MgCoMnGeO6 (R3) was studied in HSE06, where its magnetic moment equals 0.0 μB per atom.
Within r2SCAN, SnOsCo2Sc12Si2 (P-6) (remark: the magnetic order is undecided) is found to have a magnetic moment of 0.0 μB per atom.
BeSiO3 (Ibam) was studied in HSE06, where its magnetic moment equals 0.0 μB per atom.
Within r2SCAN, PtAg3 (I4/mmm) is found to have a magnetic moment of 0.0 μB per atom.
Within r2SCAN, V4SnO12 (R-3) is found to have a magnetic moment of 0.0 μB per atom.
Within r2SCAN, Hf7Ca2O16 (R-3) is found to have a magnetic moment of 0.0 μB per atom.
Pd2Th (I4/mmm) was studied in r2SCAN, where its magnetic moment equals 0.0 μB per atom.
Al2Mn2Ni5Cs2O14 (P-1) was studied in r2SCAN+U+rVV10 (remark: the magnetic order is undecided), where its magnetic moment equals 0.1 μB per atom.
SnHfSc (P4/nmm) was studied in r2SCAN, where its magnetic moment equals 0.0 μB per atom.
Within r2SCAN, SnTh3O7 (P4/nmm) is found to have a magnetic moment of 0.0 μB per atom.
Within r2SCAN, Ni7Si (P4332) is found to have a magnetic moment of 0.4 μB per atom.
AlCuCo2 (I4/mmm) was studied in r2SCAN (remark: the magnetic order is undecided), where its magnetic moment equals 0.7 μB per atom.
Within r2SCAN, Pb3Pd5 (P2/c) is found to have a magnetic moment of 0.0 μB per atom.
Within r2SCAN+rVV10, LaSrSbS4 (Pnma) is found to have a magnetic moment of 0.0 μB per atom.
Within r2SCAN, BiSiAsO5 (R3) is found to have a magnetic moment of 0.0 μB per atom.
SnPtLi2 (F-43m) was studied in r2SCAN+rVV10, where its magnetic moment equals 0.0 μB per atom.
LiSbO2 (C2/c) was studied in optB86b-vdW, where its magnetic moment equals 0.0 μB per atom.
Within r2SCAN, OsTa3 (Pm-3n) is found to have a magnetic moment of 0.0 μB per atom.
Within r2SCAN, Pt24Fe7 (Pm-3m) is found to have a magnetic moment of 0.8 μB per atom.
Zr4Sb3 (I-43d) was studied in r2SCAN+rVV10, where its magnetic moment equals 0.0 μB per atom.
Ti11Ca12H2O33 (P1) was studied in r2SCAN+U, where its magnetic moment equals 0.0 μB per atom.
Within r2SCAN, Co3Mn2Ge (Cmmm) is found to have a magnetic moment of 1.6 μB per atom.
AlB3C3 (P6322) was studied in r2SCAN, where its magnetic moment equals 0.0 μB per atom.
Fe4MnTe4 (C2) was studied in r2SCAN, where its magnetic moment equals 0.0 μB per atom.
Dy9Pr6H4O15F11 (Amm2) was studied in r2SCAN (remark: 4f moments left out), where its magnetic moment equals 0.0 μB per atom.
O3-RhNaO2 was studied in HSE06, where its magnetic moment equals 0.0 μB per atom.
Zn2Ti3O8 (Pmn21) was studied in r2SCAN, where its magnetic moment equals 0.0 μB per atom.
Within r2SCAN+rVV10, Cs8HO3 (R-3m) is found to have a magnetic moment of 0.1 μB per atom.
Ta3TiLiN5 (C2) was studied in r2SCAN, where its magnetic moment equals 0.0 μB per atom.
Within r2SCAN, Pt3Ni2 (P-1) is found to have a magnetic moment of 0.0 μB per atom.
ordered Hg0.5Zn0.5Te (I-42d) was studied in r2SCAN+rVV10, where its magnetic moment equals 0.0 μB per atom.
Within r2SCAN, CrB2 (R-3m) is found to have a magnetic moment of 0.0 μB per atom.